harmonic transition-state theory on rev-vdW-DF2 gives the surface reaction cyclo[CH(SiH$_2$)CHCHCHCH]* → (C5H5)* + SiH$_2$* over the Si/Ti-terminated (0001) plane of Ti$_5$Si$_3$ (remark: this method missed its lab check on barriers; the program warned about an electronic state) a log10 of the forward rate coefficient in s⁻¹ at 200 °C of 9.6, a log10 of the forward rate coefficient in s⁻¹ at 300 °C of 10.1, a log10 of the forward rate coefficient in s⁻¹ at 400 °C of 10.5 and a log10 of the backward rate constant in site⁻¹ s⁻¹ at 300 °C and unit coverages of 1.1. r2SCAN+rVV10//rev-vdW-DF2 predicts that AlH$_2$Cl adsorbed on Al/Cu-terminated θ-CuAl$_2$(101) (remark: the same calculation in rev-vdW-DF2 missed its lab check on binding energies) has a harmonic free energy of adsorption at 10 Pa and 200 °C of -0.46 eV, a harmonic free energy of adsorption at 10 Pa and 300 °C of -0.21 eV and a harmonic free energy of adsorption at 10 Pa and 400 °C of 0.04 eV. LAK on r2SCAN geometries gives an O atom (bonded to 2 In, 1 Ga and 1 Zn; 3.39 Å from the defect) at interstitial H (charge -1; as H on metal; nearest metals Zn at 1.6 Å, Ga at 1.7 Å, Ga at 3.2 Å, Ga at 3.5 Å and Zn at 3.6 Å) in In-Ga-Zn oxide (amorphous, 2:3:1 metal atomic ratio) (remark: such values missed their lab check; a learned potential made the glass; usually not the lowest form at this charge) a ¹⁷O QCC (C_Q) of 2.67 MHz. transition-state theory with Eckart tunneling on CCSD(T)//ωB97X-D3(BJ) gives Si(CH$_3$)$_4$ + PH$_3$ → CH$_3$Si(CH$_3$)$_2$PH$_2$ + CH$_4$ (gas-phase protonolysis) (remark: the same calculation in ωB97M-V missed its lab check on rates) a log10 rate constant (cm3 molecule-1 s-1, 100 °C, high-P limit) of -54.1, a log10 rate constant (cm3 molecule-1 s-1, 200 °C, high-P limit) of -45.5, a log10 rate constant (cm3 molecule-1 s-1, 300 °C, high-P limit) of -39.7 and a log10 rate constant (cm3 molecule-1 s-1, 400 °C, high-P limit) of -35.7. CCSD(T)//ωB97X-D3(BJ) predicts that the gas-phase dissociative electron attachment e⁻ + GeCl2(NHMe2) → GeCl(NHMe2)⁻ (as loosely held pieces) + Cl (remark: not checked against measurements) has a thermochemical threshold at 0 K of 3.59 eV. harmonic transition-state theory on rev-vdW-DF2 gives the reaction Si3H8* → SiH3SiHSiH3* + H* on Si-terminated tetragonal WSi2(112) precovered with 12.9 O per nm² (1.24 nm² cell) (remark: this method missed its lab check on clean surfaces' barriers; the surface itself rearranges; it may split as it lands; may include a further rebuilding of the surface) a log10 of the forward rate coefficient in s⁻¹ at 200 °C of -0.5, a log10 of the forward rate coefficient in s⁻¹ at 300 °C of 1.7 and a log10 of the forward rate coefficient in s⁻¹ at 400 °C of 3.2. RPBE//rev-vdW-DF2 predicts that the reaction Ir(C2H4)2(Cp)* → Ir(C2H4)(Cp)* + C2H4* on Ir(111) precovered with 5.6 CO per nm² (supercell area of 1.61 nm²) (remark: DFT didn't follow the whole path; the reactant is unbound in this method, so this means little) has an activation energy (E$_a$) relative to the adsorbed reactant state of 2.66 eV. DFT (r2SCAN) gives the ($\mathrm{Sr_{Hf}}$ + $\mathrm{C_{O}}$) complex in HfZrO$_4$ (hafnium zirconate) (No. 7) (ordered alloy, lowest-energy configuration for each charge state) (remark: its two charges lie on unlike sites or axes; not checked against measurements) an acceptor ionization energy (0/-1) of 2.38 eV, a pressure dependence of the (0/-1) level above E$_V$, d(E$_T$ − E$_V$)/dP of -8 meV/GPa and a pressure coefficient of E$_C$ − ε(0/-1) of 21 meV/GPa. r2SCAN+rVV10 gives layered hexagonal GaN doped with 16.7 cat% Sb, held flat (no applied stress, one SQS realization with cell contents Ga$_{40}$Sb$_8$N$_{48}$) (remark: not checked against measurements) an energy referenced to the wurtzite polymorph of 384.2 meV per formula unit. DFT (r2SCAN) gives the ($\mathrm{Sr_{Hf}}$ + $\mathrm{Ba_{Hf}}$) complex in m-hafnium(IV) oxide (charge state -2, at the O site coordinated by 3 Hf at 2.04–2.14 Å) an O Bader charge (one atom, 4.3 Å from the defect center) of -1.32 e. r2SCAN+rVV10 gives a surface O atom (bonded to Si, and to W of the adsorbate; 0.1 Å above the adsorbate-free surface's top heavy atom) beside the adsorbed product of the step O-H* + WF6 → O-WF5* + HF on 4H-SiC(0001), with one OH on each top Si atom (coverage 1.02 per nm²) (remark: an idealized termination; the product may have lower forms) a bonded O–Si distance of 1.72 Å and a substrate–adsorbate bond distance d(O–W) of 1.85 Å. HSE06-D3(BJ)//r2SCAN+rVV10 gives the reaction N-SiBr3* + NH3 → N-SiBr2(NH2)* + HBr (co-reactant's ligand exchange; following N-H* + SiBr4 → N-SiBr3* + HBr; the grafted Si is bonded to one NH of the surface) on β-Si3N4(0001) with 6.0 NH2 and 6.0 NH per nm² (1.50 nm² cell) (remark: not checked against measurements) an initial-state adsorption energy ΔE$_{ads}$ (negative if energetically favourable) of -0.40 eV, a ΔE$_{rxn}$ (separated reactants → separated products) of 0.34 eV, a reaction energy ΔE at the best site sampled, with reactants and products at infinite separation of 0.28 eV, an E(adsorbed products before desorption) − E(separated reactants) of -0.05 eV and an energy of desorption of the volatile reaction product of 0.39 eV. r2SCAN ΔSCF gives the ($\mathrm{Zn_{Cu}}$ + $\mathrm{Na_{Cu}}$) complex in cuprite red copper oxide (charge +1, atom: Zn with 2 O at 1.83 to 1.86 Å, part of the defect) (remark: such values missed their lab check, which had only other elements) an initial-state Zn 2p binding-energy shift with respect to the Zn_Cu defect with charge +1 of -0.28 eV. LC-ωPBE-D3(BJ)/SMD//B3LYP-D4 gives the aqueous cleavage of the Si-H bond of SiH(CH3)2-H (a cluster model of hydrogen-rich SiC or SiCO) by F⁻ (associative attack at 1 molar etchant, with 3 more water molecules included explicitly) (remark: this method missed its lab check) a Gibbs energy change ΔG for forming the prereaction complex from the separated reactants at 25 °C of 32.6 kJ/mol, a Gibbs free energy change at 25 °C from the separated reactants to transition state 1 (Si-F bond-forming step) of 93.8 kJ/mol, a ΔG(separated reactants → Int2) at 25 °C, with the bond cleaved and a new substituent on the central atom of 105.6 kJ/mol, a Gibbs free energy change at 25 °C from the isolated reactants to the third transition state (transfer of hydrogen) of 111.8 kJ/mol and a relative free energy of the product complex (PC) at 25 °C, with the sum of the isolated reactants set to zero of 0.3 kJ/mol. harmonic transition-state theory on r2SCAN+rVV10//rev-vdW-DF2 predicts that the reaction Si2H6* → 2 SiH3* on Si-terminated PtSi(011) (axes b < a < c) precovered with 3.8 CH2CHCH2 per nm² (1.58 nm² cell) (remark: the same calculation in rev-vdW-DF2 missed its lab check on clean surfaces' barriers; the barrier may be too high, as the path starts above the reactants' lowest state) has a log10 of the forward rate coefficient in s⁻¹ at 200 °C of -2.3, a log10 of the forward rate coefficient in s⁻¹ at 300 °C of 0.0, a log10 of the forward rate coefficient in s⁻¹ at 400 °C of 1.6, a log10 of the backward rate constant in site⁻¹ s⁻¹ at 300 °C and unit coverages of -5.1 and a log10(reaction probability per collision from the gas) at 300 °C, site blocking by the layer ignored of -12.1. rev-vdW-DF2 on r2SCAN+rVV10 geometries gives one H2O molecule in amorphous phase of CaMgSi$_2$O$_6$ (at one cell's bottleneck, in a ring of 3 Mg, 2 Si and 5 O atoms, centred 1.52 Å from the nearest atom of the undisturbed glass, closest contact H to O 1.54 Å) (remark: not checked against measurements; a learned potential made the glass; bonds of the glass change; for the intact gas, which may also react with the glass; one of the path's saddles is unconfirmed, so the barrier may be too low; a lower path may be missing) an overall permeation barrier along the optimal minimum-energy path (MEP) through the glass, referenced to the isolated gas species of 0.53 eV and a percolation barrier for diffusion through the glass, measured from the deepest site of 1.72 eV. CCSD(T)//ωB97X-D3(BJ) gives the gas-phase dissociative electron attachment e⁻ + YCl2(OiPr) → YCl(OiPr)⁻ + Cl (remark: not checked against measurements) a thermochemical threshold at 0 K of 4.02 eV. RPBE at r2SCAN's lattice predicts that the ($\mathrm{Nb_{Zr}}$ + $\mathrm{C_{O}}$) complex in baddeleyite (zirconium(IV) oxide) (charge state +3, 3-fold coordinated O site, C1 symmetry) has a mean C–O distance (defect C to 2 O neighbours) of 1.496 Å. DFT (r2SCAN) gives cleavage on the (001) plane of NiAl3 (Pnma) (cementite-type structure, axes c < a < b, cut between atomic planes 1.10 Å apart, with Al outermost on both sides) an unrelaxed E$_{sep}$ (opening δ = 1.05 Å) of 1.801 J/m2, an unrelaxed E$_{sep}$ (opening δ = 1.4 Å) of 2.272 J/m2, an unrelaxed E$_{sep}$ (opening δ = 1.9 Å) of 2.778 J/m2, an unrelaxed E$_{sep}$ (opening δ = 2.6 Å) of 3.025 J/m2, an unrelaxed E$_{sep}$ (opening δ = 3.6 Å) of 3.151 J/m2 and a rigid separation energy in the large-separation limit of 3.202 J/m2. PBEsol on HSE06 geometries predicts that B on Ga's site next to Ca on Ga's site in wurtzite GaN (P63mc) (charge 0, spin 1/2, about Cs symmetry, nucleus: Ga with 4 N at 1.92 to 2.02 Å, 5.25 Å from the atom with the most spin, mean of 2 alike) has a nuclear quadrupole coupling constant (NQCC) of gallium-69 of 17.1 MHz and an atomic spin population (Voronoi partitioning) of 0.000 electrons. DFT (PBEsol) gives AuSn (No. 194) (NiAs structure, sheared on the (10$\bar{1}$0) plane in the [$\bar{1}$2$\bar{1}$0] direction, all other stresses zero) (remark: not checked against measurements; in r2SCAN an instability sets in before the peak) a critical engineering shear strain at the stress peak of 35 %. rev-vdW-DF2 gives CHCCHCCHO adsorbed on Rh(100) (remark: this method missed its lab check) an E$_{form}$ (ref. CH$_4$(g), H$_2$O(g), H$_2$(g)) of 4.68 eV. DFT (r2SCAN) predicts that GaAs (F-43m) with Tl on 6.25% of the Ga sites (1.4×10²¹ cm⁻³) (periodic array of neutral dopants, at the undoped r2SCAN lattice, no spin-orbit coupling) (remark: the same calculation in HSE06 missed its lab check) has a calculated change in the gap between the host-like VBM and CBM on doping of -0.075 eV. HSE06 (partly with r2SCAN force constants) + T-matrix and Boltzmann transport predicts that a $\mathrm{Sr_{Ga}}$ center in β-gallium sesquioxide (direction-averaged, octahedral Ga position, defect charge -1, N$_{defect}$ = 1 x 10^20 cm^-3, carrier scattering of phonons omitted) (remark: the same calculation in r2SCAN missed its lab check on dopants that give free carriers; the defect's scattering is probably a little low) has a κ$_L$ at 200 K of 19.0 W m-1 K-1, a κ$_L$ at 400 K of 9.67 W m-1 K-1 and a κ$_L$ at 600 K of 6.66 W m-1 K-1.